Computed values

DFT (r2SCAN) gives SrRh2B2 (#70) (remark: metallic, and in good metals electrons carry most of the heat) a Wiedemann–Franz electronic thermal conductivity at 300 K of 20 W m-1 K-1, a ratio of bulk modulus to shear modulus of 2.41, a longitudinal elastic wave velocity (v_l) of 5.83 km/s, a transverse wave speed c_T of 3.01 km/s, an average sound velocity of 3.37 km/s, a θ_Debye of 406 K and a κ_min of 1.1 W m-1 K-1.
r2SCAN+U predicts that Ba2Ta3WO12 (#166) has a net magnetic moment μ of 0.0 μB per atom.
r2SCAN+U gives Ruddlesden–Popper Ca3Mn2O7 (#36) a m_e* (DOS) of 1.5 m_0, a CB effective density of states at 300 K of 4.4e+19 cm⁻³, a gap to the next-higher conduction band in the same spin channel of 0.01 eV, a hole mass of 7.7 m_0, a valence band DOS mass of 11 m_0 and an effective density of states in the valence band at 300 K of 8.7e+20 cm⁻³.
r2SCAN+rVV10 gives SrAg5Te4 (#71) a bare intraband plasma frequency ħω_p of 2.30 eV, a lowest bare plasma energy over all polarisations of 1.60 eV, a lowest bulk plasmon energy of 12.57 eV, a fraction of incident sunlight absorbed by an opaque specimen of 71 %, a daylight transmittance of a 10 nm film of 63 % and a spectral width of the indefinite-permittivity range of 0.00 eV.
r2SCAN+U gives Be2MnCl6 (C2/c) a Bader volume averaged over Be sites of 1.8 Å3, a Bader volume averaged over Mn sites of 13.8 Å3 and a Bader volume averaged over Cl sites of 32.0 Å3.
DFT (r2SCAN) gives zinc disulfate (ZnS2O7) (#2) a n(Zn 3d) per atom summed over filled states of 10, a centroid of the occupied Zn 3d PDOS (E_VBM = 0) of -3.59 eV, a n(S 3p) per atom summed over filled states of 1.3, a centroid of the occupied S 3p PDOS (E_VBM = 0) of -6.46 eV, a n(O 2p) per atom summed over filled states of 4.9 and a centroid of the occupied O 2p PDOS (E_VBM = 0) of -3.10 eV.
DFT (r2SCAN) predicts that Ba7BrClF12 (#174) has a n(F 2p) per atom summed over filled states of 5.8 and a centroid of the occupied F 2p PDOS (E_VBM = 0) of -1.93 eV.
DFT (r2SCAN) gives BaPaTaO6 (#163) an EFG V_zz (Ta) of 1.91 ×10²¹ V/m², a Ta quadrupolar asymmetry parameter η_Q of 0.00, a Ta quadrupolar coupling constant C_Q (absolute value) of 146 MHz, a Ta NQR frequency ν_NQR (highest line) of 31.3 MHz, an EFG V_zz (O) of -0.92 ×10²¹ V/m² and an O quadrupolar asymmetry parameter η_Q of 0.88.
DFT (r2SCAN) predicts that ZrRh2 (#62) has a Zr 4d PDOS at E_F (states/eV/Zr atom) of 0.17 and a Rh 4d PDOS at E_F (states/eV/Rh atom) of 0.63.
r2SCAN+rVV10 gives RbHoSeS (#160) an average volume per atom of 28 Å³/atom.
DFT (r2SCAN) gives fcc Pr (Fm-3m) a small-sphere absorption in water over the 400–700 nm range of 17 μm²/μm³ and a small-sphere absorption in water over the 700–1350 nm range of 3.7 μm²/μm³.
DFT (r2SCAN) gives Li4TaNb3O12 (#146) a mean Bader effective charge Q_B of Li of 0.91 e, a mean Bader effective charge Q_B of Ta of 3.02 e, a mean Bader effective charge Q_B of Nb of 2.88 e and a mean Bader effective charge Q_B of O of -1.27 e.
DFT (r2SCAN) gives GaVSe3 (#62) a d_NN(Ga–Se) of 2.40 Å and a d_NN(V–Se) of 2.56 Å.
DFT (r2SCAN) predicts that Sr2Co3RuGe4 (#115) has a G of 55.5 GPa, a Young's modulus (Y) of 134 GPa, a Poisson's coefficient ν of 0.21, a density ρ of 6.78 g cm⁻³, a B of 73.4 GPa and an A^U of 0.48.
DFT (r2SCAN) predicts that Nb6GaGe (Pm-3) has an imaginary part of the dielectric constant due to interband transitions at 3 eV of 22 and an imaginary part of the dielectric constant due to interband transitions at 5 eV of 10.
hybrid DFT (HSE06) gives CsRbCl2F2 (#107) a computed direct gap E_g^dir of 4.71 eV and a computed E_gap with SO coupling of 4.62 eV.
DFT (r2SCAN) gives BaCaAu2In2 (#164) a small-sphere absorption in water over the 400–700 nm range of 29 μm²/μm³ and a small-sphere absorption in water over the 700–1350 nm range of 5.8 μm²/μm³.
DFT (r2SCAN) gives Ba6Ga3O (P21) a G of 7.3 GPa, a Young's modulus (Y) of 19.1 GPa, a Poisson's coefficient ν of 0.31, a density ρ of 4.46 g cm⁻³, a B of 16.1 GPa and an A^U of 1.5.
DFT (r2SCAN) predicts that Ba4Bi3SbO12 (#12) has a m_e* (DOS) of 0.50 m_0, a CB effective density of states at 300 K of 8.8e+18 cm⁻³, a splitting between the lowest and second-lowest conduction bands of 2.46 eV, a hole mass of 0.76 m_0, a valence band DOS mass of 3.3 m_0 and an effective density of states in the valence band at 300 K of 1.5e+20 cm⁻³.
DFT (r2SCAN) gives Li4GaIrO6 (#5) a computed energy gap of 0.1 eV.
DFT (r2SCAN) gives BaYAuS3 (#63) an average volume per atom of 24 Å³/atom.
r2SCAN+U gives K2NaPu3O12 (#166) a Na quadrupolar coupling constant C_Q (absolute value) of 0.246 MHz and a Na NQR frequency ν_NQR (highest line) of 0.123 MHz.
DFT (r2SCAN) gives Sc5CCl8 (C2/m) a L* of 57, a CIELAB red-green coordinate a* of -19, a b* value of 22 and a C* of 29.
DFT (r2SCAN) predicts that MgZn17In (R3m) has a Zn 3d PDOS at E_F (states/eV/Zn atom) of 0.008, an In 5s PDOS at E_F (states/eV/In atom) of 0.15 and an In 5p PDOS at E_F (states/eV/In atom) of 0.48.